DFT results

Crystal  Case  Functional  Remark  Energy per atom relative to the bulk metal [eV]  Binding energy per atom against free atoms (positive if bound) [eV]
Mo_2 on clean monoclinic ZrO2(-111)  lowest form found, unreacted with the surface  r²SCAN+rVV10  this method missed its lab check  3.31  2.68
5-atom Pd cluster on α-cristobalite SiO2(101) at 4.9 F nm⁻²  lowest form found, unreacted with the surface  rev-vdW-DF2  the same calculation in r2SCAN+rVV10 missed its lab check  2.07  1.95